DFT results

crystal  case  theory  remark  closest nonbonded contact between adsorbate H and surface In [angstrom]  largest change in B-H bond length on adsorption [angstrom]
B₂H₆/In₀.₅Ga₀.₅As(110) adsorption system with a bare substrate  not dissociated, surface concentration 0.69E14 cm-2  r2SCAN+rVV10  the alloy is an ordered stand-in  2.51  0.013